Computed values

## LiCu2Ge (space group Fm-3m)
r²SCAN results
ε_1 at 633 nm: -4.0
absorptive part ε_2 of the complex permittivity for 633 nm light: 1.2